Simulation summary

(100) PtNiGeSi surface in Pmn2$_{1}$, t$_{film}$ = 5.4 Å / WC / electronic DOS in a window of about ±0.2 eV centered on the Fermi energy 0.570 states/eV per atom
NiCu in C2/m, (100) surface, 4.0 Å film / revPBE / electronic DOS in a window of about ±0.2 eV centered on the Fermi energy 1.173 states/eV per atom / DOS spin polarization near E$_{F}$ -47.87 % / highest spin moment of any atom 0.263 μB
(11$\bar{2}$0) NiSnSb$_{2}$ surface in R3m, t$_{film}$ = 8.4 Å / PBE / electronic DOS in a window of about ±0.2 eV centered on the Fermi energy 0.565 states/eV per atom
(11$\bar{2}$0) Ba$_{2}$SrSi$_{6}$ surface in P$\bar{3}$m1, t$_{film}$ = 6.0 Å / PBEsol (remark: doubtful) / electronic DOS in a window of about ±0.2 eV centered on the Fermi energy 0.531 states/eV per atom
Zr3CN2 in Immm / PBE / electronic DOS in a window of about ±0.2 eV centered on the Fermi energy 0.283 states/eV per atom
ScMnNi2P2 in Pmc21, (010) surface, 6.9 Å film / r2SCAN / electronic DOS in a window of about ±0.2 eV centered on the Fermi energy 0.578 states/eV per atom / DOS spin polarization near E$_{F}$ -7.49 % / highest spin moment of any atom 3.439 μB
L10 CoNi in P4/mmm, (110) surface, 5.1 Å film / r2SCAN / electronic DOS in a window of about ±0.2 eV centered on the Fermi energy 0.923 states/eV per atom / DOS spin polarization near E$_{F}$ -70.44 % / highest spin moment of any atom 2.073 μB
(001) Rh$_{3}$Te$_{4}$ surface in C2/m, t$_{film}$ = 5.9 Å / PW91 / electronic DOS in a window of about ±0.2 eV centered on the Fermi energy 0.878 states/eV per atom